compound & symmetry & functional & elastic stiffness constant C$_{44}$ [GPa] & ν$_H$ & longitudinal acoustic velocity (polycrystalline average) [km s⁻¹] & isotropic aggregate V$_S$ [km s⁻¹] & Debye temperature derived from elastic moduli [K] \\
\hline
Cd$_7$S$_4$Se$_3$ & R3m & PET-OMat-S (machine-learned potential) & 14.60 & 0.348 & 3.799 & 1.833 & 202.7 \\
LuCoF6 & R-3 & PET-OMat-S (machine-learned potential) & 24.35 & 0.130 & 3.235 & 2.110 & 274.9 \\
CaIO$_6$Tl & P312 & SevenNet-0+D3(BJ) (machine-learned potential) & 34.32 & 0.320 & 4.756 & 2.448 & 336.6 \\
F$_6$HgKLi & P312 & PET-MAD-S 1.6 (machine-learned potential) & 13.24 & 0.331 & 3.290 & 1.655 & 218.8 \\